Simulation summary

According to HSE06, BiGaCl [P-1] has a calculated bandgap of 0.00 eV.
At the HSE06 level, CaHgSiO4·H2O [Cc] shows a calculated bandgap of 3.79 eV.
At the HSE06 level, KLiSi2O5 [P21] shows a calculated bandgap of 6.64 eV.
At the r²SCAN+rVV10 level, Y5Al2Sb2 [Cmce] shows a calculated bandgap of 0.00 eV.
According to HSE06, Y2O2(CN2) [P-3m1] has a calculated bandgap of 5.20 eV.
According to HSE06, Sc3Ti2TaN6 [C2/m] has a calculated bandgap of 0.00 eV.
At the HSE06 level, Ba2InSe4 [P21/m] shows a calculated bandgap of 0.00 eV.
At the HSE06 level, TlPtUSe3 [Cmcm] shows a calculated bandgap of 0.00 eV.
At the HSE06 level, Li2AgPtCl8 [P-1] shows a calculated bandgap of 1.36 eV.
According to HSE06, lithium strontium hexafluoroaluminate [P-31c] has a calculated bandgap of 9.75 eV. As measured, LiSrAlF6 (P-31c) has an optical gap of 10.4 eV (optical absorption edge).
According to HSE06, ordered Mg0.8Cd0.2S [I-4m2] has a calculated bandgap of 3.74 eV.
At the HSE06 level, C10H8CoN14 [C2/c] shows a calculated bandgap of 3.46 eV.